{"formula": "NaBa2InTe3", "sg": "R3m", "xc": "r2SCAN", "enthalpy of formation [eV/atom]": -1.44}
{"formula": "Zr-Mo compound Zr5Mo", "sg": "C2/m", "case": "(31-1)-oriented surface", "xc": "r2SCAN", "E_vac − E_F [eV]": 3.12}
{"formula": "tantalum tungsten boride Ta3W2B12", "sg": "R-3m", "case": "compare: mixture", "xc": "BEEF-vdW", "E_f (BEEF-vdW) [eV/atom]": -0.494, "BEEF-vdW ensemble standard deviation of the formation energy [eV/atom]": 0.092, "ensemble error estimate for the energy with respect to the mixture of competing phases [meV atom⁻¹]": 21, "fraction of the ensemble in which it is lower in energy than the mixture of competing phases [%]": 4}
{"formula": "MoRhSi", "sg": "Pnma", "xc": "r2SCAN", "density ρ [g/cm^3]": 9.01, "formation energy with respect to competing phases [meV atom⁻¹]": 43, "E_coh per atom [eV/atom]": 5.83, "density of states at the Fermi level [per eV per atom]": 0.25}
{"formula": "GaAl5", "sg": "P63/mmc", "xc": "r2SCAN", "ratio of the second-largest to the largest principal plasma energy": 0.92, "flat-surface absorptance averaged over the solar spectrum [%]": 8, "luminous transmittance in daylight (10 nm film) [%]": 8, "plasmonic quality factor −ε_1/ε_2 at 633 nm": 2.71, "633 nm reflectivity [%]": 92, "reflectance difference between polarizations at 633 nm [points]": 0}
{"formula": "AlB2-type CrB2", "sg": "P6/mmm", "xc": "r2SCAN, under hydrostatic pressure", "hydrostatic bulk modulus [GPa]": 222}
{"formula": "scheelite ZrGeO4", "case": "temperature: 300", "xc": "r2SCAN", "κ_ph ∥ c (300 K, BTE, r2SCAN) [W/m-K]": 9.53, "κ_lat/α_linear (r2SCAN, 300 K) [MW/m]": 2.74}
{"formula": "ordered NaIn0.5Al0.5Te2", "sg": "I-4", "xc": "r2SCAN+rVV10", "net spin moment [μB/atom]": 0.00}
{"formula": "scandium cadmium oxide Sc2Cd2O", "sg": "Fd-3m", "case": "(110)-oriented surface", "xc": "r2SCAN+rVV10", "specific surface energy [J m-2]": 1.25}
{"formula": "ZrPtGe", "sg": "P63mc", "case": "temperature: 300", "xc": "Boltzmann equation in r2SCAN", "isotropic average of the lattice thermal conductivity at room temperature at the r2SCAN level [W/m-K]": 6.82, "smallest principal value of the lattice thermal conductivity tensor at room temperature from the Boltzmann transport equation with r²SCAN [W/m-K]": 4.93, "ratio of maximum to minimum directional lattice thermal conductivity at room temperature from the Boltzmann transport equation with the r2SCAN functional": 1.57, "mean ratio of phonon line width to phonon frequency at room temperature (DFT-BTE, r2SCAN) [%]": 0.70, "relative coherence contribution to the lattice thermal conductivity at room temperature (BTE, r2SCAN) [%]": 1.00}
{"formula": "gold tantalum oxide AuTaO3", "sg": "C2/m", "xc": "r2SCAN", "net spin moment [μB/atom]": 0.00}
{"formula": "BaCo2As2O8", "sg": "R-3", "xc": "r2SCAN+U", "remark": "the magnetic order is undecided", "net spin moment [μB/atom]": 0.46}